Simulation summary

CuCdO2Br (Cmcm, orthorhombic)
functional: r²SCAN+rVV10
V/N: 16.0 Å3/atom

MgAs4 (P41212, tetragonal)
functional: r²SCAN+rVV10
magnetic moment per atom: 0.00 μB per atom